{"compound": "CaCd2Sb2", "space_group": "P-3m1", "system": "on the lattice of CaZn2Sb2", "method": "GGA-PBEsol", "mean nearest-neighbour distance [Å]": 2.830, "Cd-site bond length averaged over the 4 nearest neighbours [Å]": 2.807}
{"compound": "SrHfO3 (strontium hafnate)", "space_group": "P4/mbm", "system": "-1.5% biaxial strain in the (110) plane", "method": "PET-OMAD-S (machine-learned potential)", "strain-induced change in total energy [meV atom⁻¹]": 7.660, "mean in-plane stress (negative in compression) [GPa]": -6.208}
{"compound": "Nb5O12", "space_group": "C2", "system": "-0.8% biaxial strain in the (100) plane", "method": "GGA-PBE", "V/N [Å³/atom]": 17}
{"compound": "NbTi3O8", "space_group": "P2/m", "system": "-1% biaxial strain in the (010) plane", "method": "GGA-PBEsol", "distance from titanium to the furthest atom in its first coordination sphere [Å]": 1.997, "lattice strain Δd/d0 of the (010) planes [%]": 0.791}
{"compound": "B2NP", "space_group": "P3m1", "method": "GGA-PBE", "V/N [Å³/atom]": 9}
{"compound": "CdInGaSe4", "space_group": "I-4", "system": "-3% biaxial strain in the (110) plane", "method": "GLLB-SC", "electron effective mass m* [mₑ]": 0.15}
{"compound": "Ga6P5As", "space_group": "P3m1", "method": "GGA-PBEsol", "remark": "without LO-TO splitting", "highest optical phonon frequency at Γ [cm-1]": 381}
{"compound": "InAlO3", "space_group": "C2/m", "system": "+1.5% uniaxial strain along [001]", "method": "GGA-PBEsol", "a-axis lattice constant [Å]": 12.79, "lattice parameter b [Å]": 3.165, "cell length c [Å]": 6.013, "volumetric mass density [g/cm3]": 5.293, "mean nearest-neighbour distance [Å]": 1.849, "shortest Al–neighbor distance in the first coordination shell [Å]": 1.763}